GeZrO4 [R-3m] by DFT-PBE → harmonic average of the effective mass of holes over crystal directions 0.973 m_e
Li2TaNbO6 [C2/m] by DFT (LDA) → harmonic average of the effective mass of holes over crystal directions 1.596 m_e
AlAsInP [R3m], (11-20) plane strained biaxially by -0.8% by DFT (LDA) → harmonic average of the effective mass of holes over crystal directions 0.193 m_e, average in-plane normal stress (+ tensile, − compressive) -1.158 GPa
AlO6Pb2Ta [P4/mmm] by DFT-r2SCAN → harmonic average of the effective mass of holes over crystal directions 0.507 m_e
AlO3Y [Imma], uniaxial strain ε = -0.75% along [001] by AM05 (remark: doubtful) → harmonic average of the effective mass of holes over crystal directions 1.006 m_e
AlGaO3 [R3c], (0001) plane strained biaxially by -2% by PBE+D3 (remark: doubtful) → harmonic average of the effective mass of holes over crystal directions 1.447 m_e
Mg2ZnO3 [I4/mmm], +0.8% biaxial strain in the (001) plane by GLLB-SC → harmonic average of the effective mass of holes over crystal directions 1.005 m_e
Mo3S3Se5W [P3m1] by GFN1-xTB (tight binding) (remark: doubtful: it relaxed to a cell whose proportions differ from the given one's by over 8%) → harmonic average of the effective mass of holes over crystal directions 1.161 m_e
F2Hg [Fm-3m], at a pressure of 2.5 GPa by PBE+D3(BJ) → harmonic average of the effective mass of holes over crystal directions 2.620 m_e
BiSbSnTe4, isolated sheet, +1% equibiaxial in-plane strain by DFT-PBEsol (remark: doubtful) → harmonic average of the effective mass of holes over crystal directions 0.528 m_e
α-CsI3Pb [Pm-3m] by DFT (LDA) → harmonic average of the effective mass of holes over crystal directions 0.083 m_e
GeLuNbO8Si [I-4m2] by DFT (LDA) (remark: doubtful) → harmonic average of the effective mass of holes over crystal directions 2.451 m_e
zinc-blende AlP [F-43m], ε_biax = +1.6% in the (111) plane, all other strains zero by DFT-PBE → harmonic average of the effective mass of holes over crystal directions 0.344 m_e, energy difference ΔE with respect to the unstrained lattice 6.498 meV per atom, average in-plane normal stress (+ tensile, − compressive) 3.078 GPa
KMgSb [P4/nmm] by DFT-PBE (remark: doubtful) → harmonic average of the effective mass of holes over crystal directions 0.519 m_e
ClMg2N [R-3m] by DFT-PBEsol (remark: doubtful) → harmonic average of the effective mass of holes over crystal directions 0.643 m_e
Br2Te [P42/mnm], at the lattice parameters of TeI2 by GLLB-SC → harmonic average of the effective mass of holes over crystal directions 1.988 m_e
CdMgO4Zn2 [Amm2] by vdW-DF-cx → harmonic average of the effective mass of holes over crystal directions 0.565 m_e
AlO3Sc [R32] by DFT (LDA) (remark: doubtful) → harmonic average of the effective mass of holes over crystal directions 1.737 m_e
Al5N6Sc [R3] by DFT-PBEsol (remark: doubtful) → harmonic average of the effective mass of holes over crystal directions 0.766 m_e
trigonal Se [P3121], ε = +2% along [11-20], all other strain components zero by GLLB-SC (remark: doubtful) → harmonic average of the effective mass of holes over crystal directions 0.414 m_e; vs lab value: unstrained Se (trigonal, P3121): hole mass = 1.4 m_e (density-of-states)
GeN4Si2 [Cc], uniaxial strain ε = -1% along [001] by GFN1-xTB (tight binding) (remark: doubtful) → harmonic average of the effective mass of holes over crystal directions 2.771 m_e
CsLu2RbSe4 [P1] by DFT (LDA) → harmonic average of the effective mass of holes over crystal directions 0.370 m_e
Ga6In2S3Se5 [P3m1], uniaxial strain ε = -1.6% along [11-20] by PBE+D3(BJ) → harmonic average of the effective mass of holes over crystal directions 0.289 m_e, energy difference ΔE with respect to the unstrained lattice 1.706 meV per atom, axial stress under uniaxial loading (tensile positive) -1.352 GPa
Ba3HfO9Ti2 [P4/mmm], uniaxial strain ε = +2% along [001] by DFT-PBE → harmonic average of the effective mass of holes over crystal directions 1.781 m_e, energy difference ΔE with respect to the unstrained lattice 3.818 meV per atom, axial stress under uniaxial loading (tensile positive) 4.558 GPa